β-Si3N4(0001) (6.0 NH2/nm², 6.0 NH/nm²), surface N atom (bonded to H and Si, and to Zr of the adsorbate; accepting an H bond from N; 0.1 Å above the adsorbate-free surface's top heavy atom) beside the adsorbed product of the step N-H* + Zr(NMe2)4 → N-Zr(NMe2)3* + HNMe2, θ = 0.67 nm⁻² by r2SCAN ΔSCF on r2SCAN+rVV10 geometries (remark: its lab check passed, but had no case like this; the product may have lower forms) -> core-level N 1s binding energy (from the vacuum level of the adsorbate-free surface, calibrated to one measured line) 400.12 eV, core-level N 1s binding-energy shift (relative to the substrate's own line) -0.30 eV, initial-state part of the N 1s shift (relative to the substrate's own line) -0.30 eV, final-state (screening) part of the N 1s shift (relative to the substrate's own line) 0.00 eV